DFT results

According to r²SCAN+U, NiPdCl4 in P2/m has a shear modulus G of 11 GPa and a Young's modulus of 28 GPa. According to r2SCAN meta-GGA, K2Hg2O2(O2) in Cmmm has a shear modulus G of 12 GPa and a Young's modulus of 33 GPa. At the r²SCAN+U level, nickel(II) chromate in Cmcm shows a shear modulus G of 54 GPa and a Young's modulus of 133 GPa. When BaF2 (Fm-3m) is measured, the shear modulus is 25.5 GPa (298 K, Hill average of single-crystal elastic constants, ultrasonic) and the Young's modulus is 65.6 GPa. At the r2SCAN meta-GGA level, fluorite-type barium difluoride shows a shear modulus G of 26 GPa and a Young's modulus of 67 GPa. At the r²SCAN+U level, FeMoO3 in P6_3/mmc shows a shear modulus G of 72 GPa and a Young's modulus of 192 GPa. According to r2SCAN meta-GGA, CsRbO in R-3m has a shear modulus G of 5 GPa and a Young's modulus of 13 GPa. At the r²SCAN+U level, RuWO4 in P-42_1m shows a shear modulus G of 104 GPa and a Young's modulus of 278 GPa. At the r2SCAN meta-GGA level, molybdenum iron boride in P-6m2 shows a shear modulus G of 125 GPa and a Young's modulus of 316 GPa. According to r2SCAN meta-GGA, YV6S8 in P1 has a shear modulus G of 27 GPa and a Young's modulus of 73 GPa. At the r2SCAN meta-GGA level, CaIrO4 in C2/c shows a shear modulus G of 69 GPa and a Young's modulus of 173 GPa. According to r2SCAN meta-GGA, BaB6O in P4/mmm has a shear modulus G of 71 GPa and a Young's modulus of 182 GPa. According to DFT (PBEsol), Mg3Hf2Ta2O2N6H2 in R-3m has a shear modulus G of 94.5 GPa and a Young's modulus of 225 GPa. According to r2SCAN meta-GGA, ZrNbF6 in Fm-3m has a shear modulus G of 22 GPa and a Young's modulus of 61 GPa. According to r2SCAN meta-GGA, L10 MnGa in P4/mmm has a shear modulus G of 67 GPa and a Young's modulus of 165 GPa. According to r2SCAN meta-GGA, LiSr3RuO6 in R-3c has a shear modulus G of 57 GPa and a Young's modulus of 144 GPa. At the r2SCAN meta-GGA level, V2Cr4Ga3N3 in I4mm shows a shear modulus G of 75 GPa and a Young's modulus of 190 GPa.